{"formula": "C-decorated Σ5 (310)[001] symmetric tilt grain boundary in bcc Mo", "case": "boundary loaded with 1.27 solute atoms per nm²", "xc": "PBEsol", "remark": "the same calculation in r2SCAN missed its lab check", "min. E_seg, E(most stable segregation site) − E(most stable site in bulk Mo) [eV]": -2.36}